First-principles data

| Formula | System | Method | Remark | Quadrupole coupling C_Q of ²H [MHz] | Field-gradient asymmetry η |
|---|---|---|---|---|---|
| underdense amorphous InGaZnO4 of density 4.75 g/cm³ | H atom (neighbours Ga at 1.69 Å (which has 4 O), In at 2.12 Å (4 O), In at 2.34 Å (4 O); nearest O at 2.50 and 2.52 Å) at an O vacancy holding one H (charge +1; as H on metal; the missing O was bonded to 2 In and 1 Ga; nearest metals Ga at 1.7 Å, In at 2.2 Å, In at 2.3 Å, Ga at 3.0 Å and Zn at 3.1 Å) | HSE06 on r2SCAN geometries | such values missed their lab check, which had only other elements; a learned potential made the glass | 0.057 | 0.47 |
| a-In-Ga-O (cation ratio In:Ga = 1:5) | H atom (neighbours Ga at 1.57 Å (which has 3 O), Ga at 2.03 Å (3 O); nearest O at 2.50 and 2.59 Å) at an O vacancy holding one H (charge -1; as H on metal; the missing O was bonded to 3 Ga; nearest metals Ga at 1.4 Å, Ga at 1.9 Å, Ga at 2.0 Å, Ga at 3.2 Å and Ga at 3.5 Å) | r²SCAN | such values missed their lab check, which had only other elements; a learned potential made the glass; metals trap two of the electrons, and in HSE06 such forms are almost never as stable as charge +1 | 0.070 | 0.35 |
| a-In-Zn-O (cation ratio In:Zn = 2:1) | H atom (neighbours Zn at 1.97 Å (which has 5 O), In at 1.98 Å (5 O), Zn at 2.03 Å (4 O); nearest O at 2.47 and 2.54 Å) at interstitial H (charge -1; as H on metal; nearest metals Zn at 2.0 Å, In at 2.0 Å, Zn at 2.0 Å, Zn at 2.3 Å and Zn at 3.1 Å) | r²SCAN | such values missed their lab check, which had only other elements; a learned potential made the glass; it may ionize in a larger cell; usually not the lowest form at this charge | -0.029 | 0.58 |
| a-In-Ga-O (cation ratio In:Ga = 1:2) | H atom (neighbours Ga at 1.55 Å (which has 3 O); nearest O at 2.43 and 2.52 Å) at an O vacancy holding one H (charge -1; as H on metal; the missing O was bonded to 2 In and 1 Ga; nearest metals In at 1.9 Å, In at 1.9 Å, Ga at 1.9 Å, In at 3.3 Å and Ga at 3.5 Å) | HSE06 on r2SCAN geometries | such values missed their lab check, which had only other elements; a learned potential made the glass; metals trap two of the electrons, and in HSE06 such forms are almost never as stable as charge +1 | 0.078 | 0.04 |
| a-Ga-Zn-O (cation ratio Ga:Zn = 5:1) | H atom (neighbours Ga at 1.62 Å (which has 3 O), Ga at 2.13 Å (4 O); nearest O at 2.66 and 2.74 Å) at an O vacancy holding two H (charge 0; as two H on metals; the missing O was bonded to 3 Ga; nearest metals Ga at 1.8 Å, Ga at 2.1 Å, Ga at 2.2 Å, Ga at 3.1 Å and Zn at 3.4 Å) | HSE06 on r2SCAN geometries | such values missed their lab check, which had only other elements; a learned potential made the glass | 0.072 | 0.17 |
| a-In-Zn-O (cation ratio In:Zn = 1:3) | H atom (neighbours Zn at 1.67 Å (which has 3 O), In at 2.02 Å (4 O); nearest O at 2.77 and 2.84 Å) at an O vacancy holding one H (charge +1; as H on metal; the missing O was bonded to 1 In and 3 Zn; nearest metals Zn at 1.8 Å, In at 2.1 Å, Zn at 2.5 Å, Zn at 2.6 Å and Zn at 2.9 Å) | HSE06 on r2SCAN geometries | such values missed their lab check, which had only other elements; a learned potential made the glass | 0.057 | 0.25 |
| amorphous In-Ga-Zn oxide (In:Ga:Zn = 4:1:1) | H atom (of a hydroxyl; nearest O at 0.969 and 2.51 Å; its O has Zn at 2.07 Å (which has 5 O), In at 2.25 Å (6 O), In at 2.31 Å (6 O)) at interstitial H (charge -1; as a hydroxyl; nearest metals Zn at 2.4 Å, In at 2.5 Å, Zn at 2.7 Å, In at 2.8 Å and In at 3.0 Å) | HSE06 on r2SCAN geometries | such values missed their lab check, which had only other elements; a learned potential made the glass; it may ionize in a larger cell; metals trap two of the electrons, and in HSE06 such forms are almost never as stable as charge +1 | 0.288 | 0.02 |
| amorphous In-Zn oxide (In:Zn = 1:1) | H atom (of a hydroxyl; nearest O at 0.987 and 1.81 Å; its O has In at 2.19 Å (which has 5 O), In at 2.27 Å (6 O), In at 2.29 Å (6 O)) at interstitial H (charge +1; as a hydroxyl; nearest metals In at 2.6 Å, In at 2.7 Å, In at 2.8 Å, Zn at 3.0 Å and In at 3.1 Å) | HSE06 on r2SCAN geometries | such values missed their lab check, which had only other elements; a learned potential made the glass | 0.233 | 0.02 |
| amorphous In-Ga oxide (In:Ga = 3:1) | H atom (of a hydroxyl; nearest O at 0.992 and 1.87 Å; its O has Ga at 2.08 Å (which has 6 O), In at 2.14 Å (5 O), Ga at 2.16 Å (5 O)) at interstitial H (charge +1; as a hydroxyl; nearest metals In at 2.6 Å, Ga at 2.6 Å, Ga at 2.7 Å, In at 2.9 Å and In at 2.9 Å) | HSE06 on r2SCAN geometries | such values missed their lab check, which had only other elements; a learned potential made the glass | 0.216 | 0.02 |
| amorphous In-Ga-Zn-O (In:Ga:Zn = 2:1:2) | H atom (neighbours Zn at 1.62 Å (which has 3 O), Zn at 1.66 Å (3 O); nearest O at 2.46 and 2.78 Å) at an O vacancy holding two H (charge 0; as two H on metals; the missing O was bonded to 2 In and 1 Zn; nearest metals Zn at 2.0 Å, In at 2.1 Å, Zn at 2.9 Å, In at 3.1 Å and Zn at 3.4 Å) | LAK on r2SCAN geometries | such values missed their lab check, which had only other elements; a learned potential made the glass; includes a lasting rearrangement of the glass | 0.059 | 0.77 |
| a-In-Zn-O (cation ratio In:Zn = 1:2) | H atom (neighbours Zn at 1.83 Å (which has 4 O), In at 1.89 Å (5 O), In at 2.28 Å (5 O); nearest O at 2.41 and 2.48 Å) at interstitial H (charge -1; as H on metal; nearest metals Zn at 1.8 Å, In at 1.9 Å, In at 2.3 Å, Zn at 2.8 Å and Zn at 3.2 Å) | HSE06 on r2SCAN geometries | such values missed their lab check, which had only other elements; a learned potential made the glass; usually not the lowest form at this charge; includes a lasting rearrangement of the glass | -0.037 | 0.26 |
| amorphous In-Ga-Zn oxide (In:Ga:Zn = 5:1:6) | H atom (neighbours Zn at 1.67 Å (which has 3 O), In at 1.84 Å (5 O); nearest O at 2.46 and 2.65 Å) at an O vacancy with one H 2.7 Å away (charge -1; as H on metal; the missing O was bonded to 1 In and 3 Zn; the metals nearest to the vacant site are Zn at 1.6 Å, Zn at 1.8 Å, In at 2.0 Å, Zn at 2.2 Å and Zn at 3.1 Å) | r²SCAN | such values missed their lab check, which had only other elements; a learned potential made the glass; it may ionize in a larger cell; metals trap two of the electrons, and in HSE06 such forms are almost never as stable as charge +1 | 0.076 | 0.22 |
| a-Ga-Zn-O (cation ratio Ga:Zn = 1:2) | H atom (of a hydroxyl; nearest O at 0.974 and 1.77 Å; its O has Zn at 1.94 Å (which has 4 O), Zn at 2.11 Å (4 O)) at interstitial H (charge -1; as a hydroxyl; nearest metals Zn at 2.4 Å, Ga at 2.6 Å, Zn at 2.6 Å, Ga at 2.6 Å and Zn at 3.0 Å) | r²SCAN | such values missed their lab check, which had only other elements; a learned potential made the glass; metals trap two of the electrons, and in HSE06 such forms are almost never as stable as charge +1 | 0.259 | 0.05 |
| amorphous In-Ga-Zn-O (In:Ga:Zn = 3:1:2) | H atom (neighbours Zn at 1.65 Å (which has 3 O), Zn at 1.87 Å (3 O); nearest O at 2.39 and 2.74 Å) at an O vacancy with one H 2.8 Å away (charge -1; as H on metal; the missing O was bonded to 2 In, 1 Ga and 1 Zn; the metals nearest to the vacant site are In at 1.5 Å, In at 2.1 Å, Zn at 2.2 Å, Ga at 2.2 Å and Ga at 3.4 Å) | HSE06 on r2SCAN geometries | such values missed their lab check, which had only other elements; a learned potential made the glass; metals trap two of the electrons, and in HSE06 such forms are almost never as stable as charge +1 | 0.049 | 0.49 |
| amorphous In2O3 | H atom (of a hydroxyl; nearest O at 0.973 and 2.18 Å; its O has In at 2.19 Å (which has 6 O), In at 2.27 Å (6 O), In at 2.29 Å (5 O)) at interstitial H (charge -1; as a hydroxyl; nearest metals In at 2.6 Å, In at 2.7 Å, In at 2.7 Å, In at 2.9 Å and In at 3.5 Å) | LAK on r2SCAN geometries | such values missed their lab check, which had only other elements; a learned potential made the glass; it may ionize in a larger cell; metals trap two of the electrons, and in HSE06 such forms are almost never as stable as charge +1; includes a lasting rearrangement of the glass | 0.275 | 0.01 |
| a-Ga-Zn-O (cation ratio Ga:Zn = 2:1) | H atom (neighbours Ga at 1.59 Å (which has 3 O), Ga at 1.99 Å (4 O); nearest O at 2.59 and 2.62 Å) at an O vacancy holding one H (charge +1; as H on metal; the missing O was bonded to 2 Ga and 1 Zn; nearest metals Ga at 1.6 Å, Zn at 2.4 Å, Ga at 2.4 Å, Ga at 3.1 Å and Ga at 3.1 Å) | HSE06 on r2SCAN geometries | such values missed their lab check, which had only other elements; a learned potential made the glass | 0.075 | 0.28 |